compound; case; theory; largest F–Sn–F bond angle [°]
gaseous SnF4(C2H4); name: (ethylene)tetrafluorotin; ωB97X-D3(BJ); 118